First-principles data

amorphous Al₂O₃ with 7.2 OH/nm², reaction O-[C10H23Si]* + MoCl5 → O-MoCl4* + [C10H23Si]Cl at a full inhibitor layer of (dimethylamino)dimethyl(octyl)silane (bound by SiMe2(nOct)(NMe2) + H* → SiC10H23* + C2H7N; 2.7 per nm²), less one molecule per cell,, supercell area of 1.11 nm²; rev-vdW-DF2//r2SCAN+rVV10 (remark: not checked against measurements; an unconfirmed saddle; energies may be too low, as the slab itself rearranged; one patch of a glass that a learned potential made; the slab has a lower form); energy of the transition state with respect to the separated reactants: 0.25 eV; reaction barrier from the adsorbed state: 1.00 eV
otherwise H-covered Si0.5Ge0.5(001)-2×1, reaction SiH2Cl2(g) → SiH2Cl* + Cl* (dissociative adsorption) at the two atoms of one dimer (bare Si and bare Si), 2.46 nm² cell; r2SCAN+rVV10 (remark: not checked against measurements; one random arrangement of the alloy); pre-reaction adsorption energy, negative when bound: -0.39 eV; reaction energy with the separated reactants as the zero of energy, to the product: -2.36 eV